{"formula": "PdTa₄S₈", "sg": "No. 194", "xc": "r²SCAN", "site moments (Pd) [μB]": 0.45}